Computed values

| compound | system | functional | remark | result |
|---|---|---|---|---|
| SiO2 on (001) silicon (model 3) | O atom (bonded to 2 Si at 1.65 to 1.66 Å with an angle of 156°; 1.9 Å from the defect's centre; at the interface) at a Si vacancy (charge 0; 0.6 Å into the Si from the interface) in a stack | HSE06 ΔSCF | atoms' shifts narrowly missed their lab check; one small model of the interface; includes a wider rearrangement of the stack; atoms move off their sites | core-level O 1s binding-energy shift (relative to the mean line inside the amorphous SiO2 without the defect) -1.06 eV |
| amorphous InGaZnO_x (In/Ga/Zn molar ratio 3/1/2) | O atom (neighbours Zn at 1.99 Å (which has 4 O), In at 2.14 Å (5 O), In at 2.30 Å (5 O), In at 2.39 Å (4 O); 2.97 Å from the defect) at an O vacancy (charge 0; the missing O was bonded to 3 In and 1 Zn; nearest metals Zn at 1.5 Å, In at 2.0 Å, In at 2.4 Å, In at 2.7 Å and In at 3.4 Å) | r²SCAN ΔSCF | not checked against measurements; a learned potential made the glass; includes a lasting rearrangement of the glass | core-level O 1s binding-energy shift (relative to its element's mean in the defect-free film) -0.48 eV |
| a-InGaZnO4 at a low density of 4.75 g/cm³ | O atom (neighbours Ga at 1.82 Å (which has 4 O), In at 2.10 Å (4 O), In at 2.23 Å (5 O); 3.16 Å from the defect) at an O vacancy (charge +2; the missing O was bonded to 1 In and 2 Zn; nearest metals In at 2.3 Å, Zn at 2.5 Å, Zn at 2.8 Å, Ga at 3.2 Å and Ga at 3.4 Å) | r²SCAN ΔSCF | not checked against measurements; a learned potential made the glass; without the cell's charged background, about 0.2 eV higher per unit of positive charge | core-level O 1s binding-energy shift (relative to its element's mean in the defect-free film) 0.48 eV |
| SiO2 on polar-face GaN | O atom (bonded to 2 Si at 1.60 to 1.61 Å with an angle of 162°; 6.0 Å into the amorphous SiO2 from the interface at the N face (000-1) of GaN) in a stack | PBEsol ΔSCF on HSE06 geometries | atoms' shifts narrowly missed their lab check; one small model of the interface | core-level O 1s binding-energy shift (relative to the mean line inside the amorphous SiO2) -0.02 eV; initial-state part of the O 1s shift (relative to the mean line inside the amorphous SiO2) -0.07 eV; final-state (screening) part of the O 1s shift (relative to the mean line inside the amorphous SiO2) 0.05 eV |
| bare hexagonal La2O3(0001) | surface O atom (bonded to 4 La; 0.7 Å below the adsorbate-free surface's top heavy atom) beside reacted MeOH (split into CH3O (on La) and H (on La and O)), coverage 0.83 per nm² | PBEsol ΔSCF on r²SCAN+rVV10 geometries | its lab check passed, but had no case like this; the substrate's O line converged slowly; other products may be lower; a little less sure, as it converged slowly | core-level O 1s binding-energy shift (relative to the substrate's own line) -0.04 eV |
| TMS-functionalized α-cristobalite SiO2(101) with 2.4 O-TMS and 2.4 OH per nm² | O atom (in O4Ru; bonded to Ru, and to Si of the surface) of reacted RuO4 (turned into CH3O4Ru (with CH3 from the slab, on Si)), areal coverage of 0.61 per square nanometer | PBEsol ΔSCF on r²SCAN+rVV10 geometries | not checked against measurements; one of several forms of this termination; other products may be lower | core-level O 1s binding-energy shift (relative to O bonded to Ru in gaseous RuO4) -2.90 eV |
| amorphous SiO2 on an amorphous InGaZnO4 substrate | O atom (bonded to 1 H at 1.01 Å, 1 Ga at 1.90 Å and 1 In at 2.17 Å; bonded to the added H; 6.8 Å into the amorphous InGaZnO4 from the interface) at an O vacancy with added H (charge +3; 6.3 Å into the amorphous InGaZnO4 from the interface) in a stack | PBEsol ΔSCF on HSE06 geometries | atoms' shifts narrowly missed their lab check; one small model of the interface; includes a wider rearrangement of the stack; atoms move off their sites; the passivant doesn't stay bonded at the defect | core-level O 1s binding-energy shift (relative to the same atom without the defect) 2.32 eV; initial-state part of the O 1s shift (relative to the same atom without the defect) 1.49 eV; final-state (screening) part of the O 1s shift (relative to the same atom without the defect) 0.83 eV |
| amorphous Al2O3 on an amorphous InGaZn4O7 substrate | O atom (bonded to 1 H at 0.96 Å, 2 Zn at 1.96 to 2.09 Å and 1 In at 2.22 Å; bonded to the added H; 2.9 Å into the amorphous InGaZn4O7 from the interface) at Si on Zn's site with added H (charge +3; 2.3 Å into the amorphous InGaZn4O7 from the interface) in a stack | r²SCAN ΔSCF on HSE06 geometries | atoms' shifts narrowly missed their lab check; one small model of the interface; includes a wider rearrangement of the stack | core-level O 1s binding-energy shift (relative to the mean line inside the amorphous InGaZn4O7 without the defect) 2.34 eV |
| amorphous ternary oxide containing indium and gallium in a mole ratio of 3 to 1 | O atom (neighbours Ga at 1.86 Å (which has 3 O), In at 2.13 Å (5 O), In at 2.21 Å (5 O); 1.88 Å from the defect) at an O vacancy holding one H (charge -1; as H on metal; the missing O was bonded to 3 In and 1 Ga; nearest metals Ga at 1.3 Å, In at 1.7 Å, In at 2.6 Å, In at 2.6 Å and In at 3.7 Å) | HSE06 ΔSCF on r²SCAN geometries | not checked against measurements; a learned potential made the glass; metals trap two of the electrons, and in HSE06 such forms are almost never as stable as charge +1; without the cell's charged background, about 0.2 eV higher per unit of positive charge | core-level O 1s binding-energy shift (relative to its element's mean in the defect-free film) -0.62 eV |
| bare monoclinic ZrO2(-111) | O atom (in HO2; bonded to O, and to 2 Zr of the surface) of reacted H2O2 (split into HO2 (on Zr) and H (on O)), coverage 0.75 per nm² | r²SCAN ΔSCF on r²SCAN+rVV10 geometries | not checked against measurements; other products may be lower; less sure, as electrons probably drifted into a level that the hole pulls down | core-level O 1s binding-energy shift (relative to O bonded to H and O in gaseous H2O2) -3.69 eV; final-state (screening) part of the O 1s shift (relative to O bonded to H and O in gaseous H2O2) -3.27 eV |
| clean (100) surface of copper | O atom (in ClMoO2; bonded to Mo, and to 2 Cu of the surface) of reacted MoO2Cl2 (split into ClMoO2 (on Cu) and Cl (on Cu)), areal coverage of 0.99 per square nanometer | RPBE ΔSCF on r²SCAN+rVV10 geometries | not checked against measurements; other products may be lower | core-level O 1s binding-energy shift (relative to O bonded to Mo in gaseous MoO2Cl2, after adding the adsorbate-free surface's work function) -3.49 eV |
| a-HfO2/a-SiO2 capacitor with TiN(001) top and bottom electrodes and an extra 1.7 O atoms per nm² | O atom (bonded to 2 Hf at 1.97 to 2.01 Å and 1 Ti at 2.04 Å; 2.0 Å into the amorphous HfO2 from the electrode's outer plane) in a stack | r²SCAN ΔSCF | atoms' shifts narrowly missed their lab check; one small model of the interface; the shift's zero is unsure by a few tenths of an eV | core-level O 1s binding-energy shift (relative to the mean line 3 to 5.5 Å from the metal in the amorphous HfO2) -0.52 eV |
| β-Ga2O3 | point defect Bi_Ga, charge 0, on the Ga site with 6 O at 1.94 to 2.07 Å, atom: O with 3 Ga at 1.86 to 1.99 Å, 3.1 Å from the defect | PBEsol ΔSCF on r²SCAN geometries | such values missed their lab check | core-level O 1s binding-energy shift (relative to the same site in the perfect crystal) 0.24 eV; core-level O 1s binding-energy shift (relative to the mean over O's sites in the perfect crystal) 0.35 eV |
| SiO2 on strained Si0.75Ge0.25(110) lattice-matched in plane to Si | O atom (bonded to 1 H at 1.00 Å and 2 Si at 1.74 Å; bonded to the added H; 2.6 Å into the amorphous SiO2 from the interface) at interstitial H (charge +1; 3.0 Å into the amorphous SiO2 from the interface) in a stack | HSE06 ΔSCF | atoms' shifts narrowly missed their lab check; one small model of the interface | core-level O 1s binding-energy shift (relative to the same atom without the defect) 3.62 eV |
| amorphous HfO2 on amorphous InGaZn4O7 | O atom (bonded to 3 Zn at 1.91 to 2.07 Å and 1 Ga at 1.94 Å; 2.8 Å into the amorphous InGaZn4O7 from the interface) in a stack | HSE06 ΔSCF | atoms' shifts narrowly missed their lab check; one small model of the interface | core-level O 1s binding-energy shift (relative to the mean line inside the amorphous InGaZn4O7) -0.21 eV |
| bare RuAl(110) surface | O atom (bonded to C; one of 2 alike) of intact adsorbed Cr(CO)6, areal coverage of 1.00 per square nanometer | r²SCAN ΔSCF on r²SCAN+rVV10 geometries | not checked against measurements; at best metastable, as a reacted form is lower; a charge-transfer final state, so the main line may lie higher | core-level O 1s binding-energy shift (relative to O bonded to C in gaseous Cr(CO)6, after adding the adsorbate-free surface's work function) -3.16 eV; final-state (screening) part of the O 1s shift (relative to O bonded to C in gaseous Cr(CO)6, after adding the adsorbate-free surface's work function) -2.18 eV |